DFT results

Task: estimate the EAM (force field) result for Fe$_{6}$CoPtNi$_{4}$ (Amm2) (remark: without LO-TO splitting).
Answer: highest-frequency Γ mode without LO–TO splitting 295 cm-1

Q: What does HISS give for Al$_{13}$C$_{2}$ (R-3m)?
A: The near-Fermi-level density of states (DOS, window half-width ≈ 0.4 eV) is 0.283 states/eV per atom, the shear modulus (VRH average) is 27.78 GPa, the Young's modulus (Voigt–Reuss–Hill average) is 74.14 GPa, the elastic stiffness coefficient c$_{11}$ is 104.7 GPa, the elastic stiffness coefficient c$_{12}$ is 53.78 GPa and the elastic stiffness coefficient c$_{13}$ is 54.73 GPa.

Q: What does DFT (LDA) give for Pt$_{4}$Cu$_{5}$Al$_{3}$ (P3m1) (remark: doubtful: it includes the strain energy of another functional's geometry)?
A: The E$_{f}$ is -0.47 eV atom⁻¹.

Q: What does MACE-MPA-0 (machine-learned potential) give for PdNi2InSb (P3m1) (+2% biaxial strain in the (0001) plane)?
A: The energy relative to the unstrained structure is 9.723 meV/atom and the mean in-plane stress (negative in compression) is 4.463 GPa.

Q: What does rSCAN give for Ti4WC4N (R-3m)?
A: The near-Fermi-level density of states (DOS, window half-width ≈ 0.2 eV) is 0.330 states/eV per atom.

Task: estimate the RPA@r2SCAN result for SrTaNO$_{2}$ (P4mm).
Answer: E$_{f}$ -2.57 eV atom⁻¹

Task: estimate the PET-OMat-S (machine-learned potential) result for hexagonal La$_{2}$O$_{3}$ (+1% axial strain in the [11-20] direction).
Answer: energy relative to the unstrained structure 0.334 meV/atom and tension-positive uniaxial stress 0.663 GPa

Task: estimate the DFT-PBEsol result for Ti$_{7}$W$_{6}$O$_{30}$ (P3).
Answer: near-Fermi-level density of states (DOS, window half-width ≈ 0.4 eV) 0.268 states/eV per atom

Q: What does rSCAN give for Bi$_{2}$SSe$_{2}$ (C2/m) (remark: doubtful: it includes the strain energy of another functional's geometry)?
A: The E$_{f}$ is -0.39 eV atom⁻¹.

Q: What does TASK give for Ru$_{4}$CuAl$_{5}$ (P4/mmm) (+3% axial strain in the [100] direction)?
A: The near-Fermi-level density of states (DOS, window half-width ≈ 0.2 eV) is 0.521 states/eV per atom.

Q: What does DFT-HSE06 give for Nb$_{7}$W (I4/mmm)?
A: The mean atomic volume is 17.5 Å3/atom.

Q: What does DFT-r2SCAN give for ordered In$_{0.75}$Ga$_{0.25}$N (I-42m)?
A: The Debye characteristic temperature from elastic data is 426.8 K.